Q: What does DFT (r2SCAN) give for Y3Mg3Au2Zn [P-62m]?
A: The ρλ along the worst axis is 28.6 ×10⁻¹⁶ Ω m².

Q: What does DFT (r2SCAN) give for ZrTa3N6 [P21/m]?
A: The incompressibility is 295 GPa.

Task: estimate the DFT (r2SCAN) result for hexagonal ordered Cr2Ga0.5Al0.5C [No. 187].
Answer: number of electrons in occupied 3d states per Cr atom 5.1, normalized first moment of the occupied Cr 3d projected density of states about EF -2.60 eV, number of electrons in occupied 4s states per Ga atom 1.1, normalized first moment of the occupied Ga 4s projected density of states about EF -6.80 eV, number of electrons in occupied 4p states per Ga atom 2.2 and normalized first moment of the occupied Ga 4p projected density of states about EF -3.85 eV

Task: estimate the r2SCAN shifted to the HSE06 gap result for monoclinic Na2PdN4O12 [No. 14].
Answer: n (λ = 589 nm, E at 15° to a) 1.65, refractive index at 12° from [001] at a wavelength of 589 nm 1.73 and refractive index along the b axis at 589 nm 1.74

Q: What does DFT (r2SCAN) give for orthorhombic Pd3Ba2Ge5 [No. 72]?
A: The formation energy is -0.62 eV/atom.

Q: What does DFT (r2SCAN) give for hexagonal FeTaB [No. 189]?
A: The electric field gradient Vzz at Ta is 3.28 ×10²¹ V/m², the η of the EFG at Ta is 0.19, the magnitude of CQ(Ta) is 252 MHz, the highest ν_NQR(Ta) is 53.7 MHz, the electric field gradient Vzz at Fe is -1.59 ×10²¹ V/m² and the η of the EFG at Fe is 0.20.

Task: estimate the DFT (r2SCAN) result for rhombohedral InKS2 [No. 166].
Answer: electric field gradient Vzz at K -2.24 ×10²¹ V/m², η of the EFG at K 0.00, magnitude of CQ(K) 3.27 MHz, highest ν_NQR(K) 1.64 MHz, electric field gradient Vzz at In 1.94 ×10²¹ V/m² and η of the EFG at In 0.00

Task: estimate the DFT (r2SCAN) result for SrPd3O6 [Cmmm].
Answer: ωp 0.35 eV, rms band velocity at the Fermi level 1.02 ×10⁵ m/s, ρ0λ product 439 ×10⁻¹⁶ Ω m², lowest free-carrier plasma energy 0.28 eV, maximum plasma energy ħω_p 0.40 eV and resistivity × MFP along the best axis 348 ×10⁻¹⁶ Ω m²